Simulation summary

ordered YCuTe0.5Se1.5 (space group Cm) by hybrid DFT (HSE06) => theoretical band gap 1.77 eV
KNaO (space group P-43m) by r²SCANh => theoretical band gap 3.24 eV
BaAg2TiSe4 (space group Ama2) by hybrid DFT (HSE06) => theoretical band gap 2.10 eV
Rb6V11O28 (space group Pm) by r²SCAN+U (remark: the magnetic order is undecided) => total magnetic moment per atom 0.11 μB per atom
Eu3SiO (space group Pm-3m) by DFT (r2SCAN) => formation energy -1.54 eV atom⁻¹
Cu2Mn2O5 (space group C2/m) by the learned potential PET-OMATPES, at its own relaxed structure and not DFT's => MLIP-relaxed volume 13.51 A^3/atom, ML-potential energy of formation for structures optimised with the same potential -1.477 eV atom⁻¹, energy relative to competing phases from a machine-learning potential at its own optimized geometries 57 meV per atom
NaYSi2O4(OH)4 (space group C2) by r²SCAN+rVV10 => formation energy -2.38 eV atom⁻¹
NaMn3Te4 (space group P63/mmc) by DFT (r2SCAN) (remark: the magnetic order is undecided) => total magnetic moment per atom 0.00 μB per atom